DFT results

crystalline W3Mg gate on amorphous ZrO2; r2SCAN meta-GGA (remark: a learned potential made the glass); work function of the parted electrode 4.453 eV; unrelaxed work of separation 3.156 J/m²